transition-state theory on HSE06-D3(BJ)//r2SCAN+rVV10 with a ωB97M-V cluster correction gives the reaction Zr-O-H* + SiH3(NiPr2) → Zr-O-SiH3* + HNiPr2 (next cycle's ligand exchange; following O-H* + ZrCl4 → O-ZrCl3* + HCl and then O-ZrCl3* + H2O → O-ZrCl2(OH)* + HCl and then O-ZrCl2(OH)* + H2O → O-ZrCl(OH)2* + HCl and then O-ZrCl(OH)2* + H2O → O-Zr(OH)3* + HCl; the grafted Zr is bonded to one O and one OH of the surface) on (101) face of α-cristobalite (SiO2) bearing 4.9 single silanols (≡Si–OH) per square nanometre (simulation cell of area 1.63 nm²) (remark: r2SCAN+rVV10 missed its lab check on barriers; a higher saddle may lie on the way) a log10 k (s⁻¹) from an intermediate, T = 100 °C of 6.5, a log10 k (s⁻¹) from an intermediate, T = 200 °C of 7.5, a log10 k (s⁻¹) from an intermediate, T = 300 °C of 8.2 and a log10 k (s⁻¹) from an intermediate, T = 400 °C of 8.7.